With r2SCAN, we obtain for monoclinic CaLu₂HfSe₆ [C2/m] a rigidity modulus of 27 GPa and a modulus of elasticity in tension of 66 GPa.